Formula, Symmetry, Case, Functional, Result, expt.
monoclinic Cd2 Pb1 Rb2 Se4, C2/m, +1% uniaxial strain along [010], DFT-PBEsol, volume 30.5 Å³/atom, -
monoclinic O1 S1 Zn2, Cm, -, evGW0@r²SCAN, computed bandgap 2.53 eV, ZnO0.5S0.5 (alloy): band gap 2.6 eV (film)
tetragonal ordered AlAs0.5Sb0.5, I-42d, -, MACE-MPA-0 (machine-learned potential), "elastic stiffness c44 39.64 GPa; ν_VRH 0.295; theoretical Vickers hardness (H_v, empirical model) 4.404 GPa; isotropic aggregate V_P 5.030 km s⁻¹; transverse wave speed c_T in a polycrystalline solid 2.714 km s⁻¹; elastic Debye temperature θ_D 303.4 K", -
trigonal Nb1 S2 Se2 Sn1, P-3m1, -, DFT (LDA), formation energy -0.67 eV atom⁻¹, -
Ca2PdNiZn, Imm2, at 20 GPa, optB86b-vdW, N(E) within ~0.2 eV of E_F 0.439 states/eV per atom, -
rhombohedral Ca1 Cd1 Se2, R-3m, on the lattice of CaMgSe2, hybrid DFT (HSE06), computed smallest direct gap 3.067 eV, -
trigonal ordered MgSe0.5Te0.5, P3m1, -, GLLB-SC, computed smallest direct gap 3.720 eV, -
Cd3AlGa2Sb3Te3, Cm, -, MVS, hole conductivity effective mass (directional harmonic mean) 0.222 m_e, -
tetragonal TiSiO4 (titanium orthosilicate), I-4, +1.5% biaxial strain in the (001) plane, hybrid DFT (HSE06), computed bandgap 5.79 eV, -
rhombohedral As4 Ga7 P3, R3m, -, PET-OMAD-S (machine-learned potential), lowest zone-center optical phonon frequency (negative if imaginary) 34.92 cm^-1; Tr(κ_L)/3 at room temperature 23.62 W m-1 K-1; 300 K lattice thermal conductivity (LTC) transverse to the c axis 26.74 W m-1 K-1; c-axis κ_lat at room temperature 17.37 W m-1 K-1; isotropic average of the lattice thermal conductivity tensor at room temperature in the absence of isotopic disorder 24.12 W m-1 K-1, -
tetragonal Na2 O4 Rb1 Sb1, I-42m, -, DFT (LDA), computed bandgap 2.62 eV, -
CaRu3B2, P6/mmm, -, SevenNet-l3i5 (machine-learned potential), volume 13.4 Å³/atom, -
L12 Pt3In, -, -, WC, N(E) within ~0.2 eV of E_F 0.771 states/eV per atom; average electron speed at the Fermi level 3.887 10⁵ m/s, -
tetragonal P1 Sr2, I4_1/amd, -, MACE-MPA-0 (machine-learned potential), formation energy -0.85 eV atom⁻¹, -
Sn2PbSi, I-42d, -1% uniaxial strain along [110], DFT (r2SCAN), length of lattice vector a 6.362 Å; unit-cell edge length c 12.69 Å; volumetric mass density 6.114 g/cm³; average distance from each atom to its closest neighbor 2.687 Å; shortest Sn–neighbor distance in the first coordination shell 2.618 Å; longest Sn bond length in the first coordination shell 2.902 Å, -
triclinic Al1 Cd1 Ga1 Na2 Te8 Zn3, P1, -, DFT-PBEsol, volumetric mass density 4.833 g/cm³; average distance from each atom to its closest neighbor 2.677 Å; length of lattice vector a 7.301 Å; b 7.617 Å; unit-cell edge length c 9.095 Å; average distance from the Te site to its first coordination shell 2.724 Å, -